Computed values

| Formula | System | Theory | Remark | Heat of reaction ΔH at 298 K [kJ mol⁻¹] |
|---|---|---|---|---|
| bimolecular gas-phase exchange SiBr4 + TiCl4 → SiBr3Cl + TiBrCl3 | - | PW6B95-D3(BJ)//ωB97X-D3(BJ) | not checked against measurements | -6.2 |
| the gas-phase protolysis Co(EtCp)2 + HI → Co(EtCp)I + EtCpH | EtCpH: 1-ethylcyclopentadiene | PW6B95-D3(BJ)//ωB97X-D3(BJ) | the same calculation in ωB97M-V missed its lab check on transition metals' reaction enthalpies | -10.2 |
| the gas-phase abstraction Ru(cod)(CO)3 + H → Ru(cyclo[CH2CH2CHCHCH2CHCHCH])(CO)3 + H2 | cod: 1,5-cyclooctadiene | PW6B95-D3(BJ)//ωB97X-D3(BJ) | the same calculation in ωB97M-V missed its lab check on transition metals' reaction enthalpies | -88.3 |
| bimolecular gas-phase exchange ZrH3Cl + AlH3 → ZrH4 + AlH2Cl | - | r²SCAN-D4//ωB97X-D3(BJ) | not checked against measurements | 63.4 |